a-Ga-Zn-O (cation ratio Ga:Zn = 1:2), Zn atom (bonded to 4 O at 1.91 to 2.12 Å) (the lower in coupling of 2 such), defect-free quenched configuration #7 | r2SCAN with semicore states (remark: such values missed their lab check; a learned potential made the glass) | quadrupole coupling C_Q of ⁶⁷Zn -25.4 MHz
gaseous SiCl3NH2 | ωB97X-D3(BJ) | dipole moment 2.45 D
amorphous Ga2O3 (a-Ga2O3), Ga atom (bonded to 4 O; 3.25 Å from the defect) at interstitial H (charge +1; as a hydroxyl; nearest metals Ga at 2.4 Å, Ga at 2.5 Å, Ga at 3.0 Å, Ga at 3.1 Å and Ga at 3.2 Å) | r2SCAN (remark: not checked against measurements; a learned potential made the glass; without the cell's charged background, about 0.2 eV higher per unit of positive charge; with the core hole its sign may differ) | initial-state Ga 1s binding-energy shift (relative to its element's mean in the defect-free film) 0.55 eV | initial-state Ga 1s binding-energy shift (relative to the same atom without the defect) 0.12 eV
hydroxyl-covered monoclinic HfO2(-111) with OH densities of 2.3 nm⁻² (terminal) and 2.3 nm⁻² (bridging), surface O atom (bonded to 3 Hf, and to Si of the adsorbate; 1.4 Å below the adsorbate-free surface's top heavy atom) beside intact adsorbed SiH2(NMe2)2, surface coverage 0.76 nm⁻² | HSE06 ΔSCF on r2SCAN+rVV10 geometries (remark: its lab check passed, but had no case like this; a bond of the surface opens) | core-level O 1s binding energy (from the vacuum level of the adsorbate-free surface, calibrated to one measured line) 536.04 eV | core-level O 1s binding-energy shift (relative to the substrate's own line) 0.84 eV
β-phase Si3N4 (0001) surface with areal densities of 6.0 NH2/nm² and 6.0 NH/nm², band of the symmetric N-H stretch of weakly hydrogen-bonded NH2 bonded to Si (5 modes per cell) at the reacting site before the step Ru(dmbd)(CO)3 → Ru(dmbd)(CO)2* + CO (dmbd = 2,3-dimethylbutadiene), cell area 1.5 nm² | r2SCAN+rVV10 | mean length of the stretching bonds 1.011 Å | Cartesian force constant between the bond's two atoms (along the bond) 41.8 eV/Å² | hydrogen-bond length from H to N 2.24 Å
amorphous SiO2 with 4.1 OH per nm², band of the Si-O stretch of OH bonded to Si (mixed with the bend of OH bonded to Si; motion of the slab's own bonds; the higher in wavenumber of 2 such; one mode per cell) at the reacting site after the step O-H* + O-MoCl4* → (O)2MoCl3* + HCl (earlier: MoCl5 binds at O-H and loses Cl as HCl), 1.5 nm² cell | PBEsol (remark: not checked against measurements; one small patch, and a learned potential made the glass; another conformer than in r2SCAN+rVV10; the product may have lower forms) | infrared intensity (per cell, field normal to the surface) 49 km/mol
Cu [Fm-3m], ordered alloy with Nb substituting for 1 of 16 Cu atoms, charge-neutral Cu15Nb supercell (Im-3m) under uniaxial tensile stress along [110] | r2SCAN | transverse strain (perpendicular to the load and to [001], at 1% tensile strain) 0.2 % | transverse strain (perpendicular to the load and to [001], at 2.5% tensile strain) 0.5 % | transverse strain (perpendicular to the load and to [001], at 5% tensile strain) 1.2 % | transverse strain (perpendicular to the load and to [001], at 6.2% tensile strain) 1.7 % | transverse strain (perpendicular to the load and to [001], at 7.5% tensile strain) 2.4 % | transverse strain (perpendicular to the load and to [001], at 10% tensile strain) 4.7 %
hexagonal wurtzite ZnO(0001) surface hydroxylated with 5.6 bridge-bonded OH per nm², reaction O-H* + Zn(iPr)2 → O-Zn(iPr)* + C3H8 (first ligand exchange), 1.08 nm² surface cell | RPBE//r2SCAN+rVV10 (remark: not checked against measurements; the polar slab has an unscreened field) | adsorption energy before reaction (negative if bound) 0.54 eV | reaction energy (from the separated reactants to the separated products) -0.81 eV | reaction energy (from the separated reactants to the adsorbed products, before desorption) -0.54 eV | desorption energy of the gaseous product -0.27 eV
a-Ga-Zn-O (cation ratio Ga:Zn = 2:1), 14 non-hydroxyl O atoms (those within 4 Å of the defect) at interstitial H (charge -1; as a hydroxyl; nearest metals Zn at 2.3 Å, Ga at 2.4 Å, Ga at 2.5 Å, Zn at 2.6 Å and Ga at 3.3 Å) | r2SCAN (remark: not checked against measurements; a learned potential made the glass; it may ionize in a larger cell; metals trap two of the electrons; without the cell's charged background, about 0.2 eV higher per unit of positive charge) | mean initial-state O 1s binding-energy shift (relative to the same atoms without the defect) -0.10 eV
intermetallic Al3Sc [Pm-3m], L1_2 structure, at 4 GPa hydrostatic pressure, shear on (111) along [11-2], other stresses relaxed, stress and strain measured from the pressurized state | RPBE (remark: not checked against measurements) | ideal shear strength (first peak of the true stress) 6.90 GPa | engineering shear strain at the peak stress 19.9 %
AlN (P63mc) at a doping level of 1.3×10²¹ cm⁻³ (2.78% substitution of Al by Pb), periodic dopants in charge state q = 0, undoped lattice parameters from r2SCAN, w/o SOC | HSE06 on r2SCAN geometries (remark: not checked against measurements) | shift of the valence band edge on doping (aligned at the host's cores) -0.002 eV | spectral weight kept by the valence band edge 80 % | share of the valence band edge on Pb 1.9 % | spin splitting of the valence band edge (minority minus majority) 0.094 eV
gaseous LaCp, name: (cyclopentadienyl)lanthanum | G0W0@ωB97X-D3(BJ)//ωB97X-D3(BJ) (remark: not checked against measurements; a ground state's spin is unsure; spin-contaminated) | binding energy of occupied level 7 (counted from the highest, with levels of like energy grouped) 17.9 eV | binding energy of occupied level 8 (counted from the highest, with levels of like energy grouped) 22.3 eV | binding energy of occupied level 9 (counted from the highest, with levels of like energy grouped) 24.6 eV | binding energy of occupied level 10 (counted from the highest, with levels of like energy grouped) 25.2 eV | binding energy of occupied level 11 (counted from the highest, with levels of like energy grouped) 27.3 eV